First-principles data

Q: What does LDA give for ZrTe (space group P4/nmm, no. 129) (+2.4% biaxial strain in the (001) plane)?
A: The calculated band gap is 0.00 eV.

Task: estimate the HSE03 result for IrSbAs (space group P2_1/c, no. 14).
Answer: calculated band gap 1.12 eV
In experiments on IrSbAs (phase not stated), the band gap is 0.4 eV (ceramic, approximate thermal gap, sintered sample, data up to 800 K, resistivity versus temperature).

Task: estimate the r2SCAN result for SrZrP2O8 (space group C2/m, no. 12).
Answer: calculated band gap 4.71 eV

Task: estimate the r²SCAN+D3(BJ) result for Sr2YAgSe4 (space group P2/m, no. 10).
Answer: calculated band gap 1.10 eV

Task: estimate the r2SCAN result for Au2CrO2 (space group P-3m1, no. 164).
Answer: calculated band gap 0.00 eV

Q: What does WC give for MgZr2Rh (space group P4mm) (+1.5% uniaxial strain along [110], other dimensions held)?
A: The calculated band gap is 0.00 eV.

Q: What does rMS-RPBEl give for Ti2WAl (space group P4/mmm, no. 123)?
A: The calculated band gap is 0.00 eV.

Q: What does rVV10 give for SiSH2 (space group Cm, no. 8)?
A: The calculated band gap is 2.03 eV.

Task: estimate the r2SCAN result for SrLaCu2As2 (space group P-3m1, no. 164).
Answer: calculated band gap 0.00 eV

Task: estimate the HSE06 result for SnGeSe4 (space group C2) (-2% uniaxial strain along [100]).
Answer: calculated band gap 2.44 eV

Q: What does HSE06 give for Sr2AuO2I (space group R-3m, no. 166)?
A: The calculated band gap is 3.57 eV.

Task: estimate the PBEsol+DMFT result for D03 Fe3Si (-1.6% uniaxial strain along [001]).
Answer: calculated band gap 0.00 eV
In experiments on unstrained Fe3Si (Fm-3m), the band gap is 0 eV (metallic, no gap).

Task: estimate the N12 result for ordered SnS0.2Se0.6Te0.2 (space group R3m, no. 160) (on the lattice of Pb5SSe3Te).
Answer: calculated band gap 0.41 eV

Q: What does N12 give for Ba2PtAu (space group Amm2, no. 38)?
A: The calculated band gap is 0.00 eV.

Q: What does r²SCANh give for ordered AgIn0.5Al0.5SSe (space group C2, no. 5)?
A: The calculated band gap is 2.00 eV.

Q: What does HSE06 give for SrAl2TiO6 (space group R-3, no. 148)?
A: The calculated band gap is 5.09 eV.